Simulation summary

With rev-vdW-DF2, we obtain for the band of the O-H stretch of OH bonded to Zr (the highest in wavenumber of 3 such; one mode per cell) at the reacting site before the step Zr-O-H* + HfCl4 → Zr-O-HfCl3* + HCl (earlier: ZrCl4 binds at O-H and loses Cl as HCl, then H2O replaces the grafted group's Cl with OH, releasing HCl (three times)) on OH-terminated α-cristobalite SiO2(101) with 4.9 single Si-OH groups per nm² (lateral cell size 1.6 nm²) (remark: not checked against measurements) an IR intensity per cell with the field normal to the surface of 120 km/mol.